Pb6S2SeTe3 (C2/m, No. 12) | mBEEF (remark: doubtful: it includes the strain energy of another functional's geometry) | ΔHf -0.5 eV per atom
InB6P7 (Imm2) | MACE-MPA-0 (machine-learned potential) (remark: without LO-TO splitting) | highest Γ-point phonon frequency 545 cm⁻¹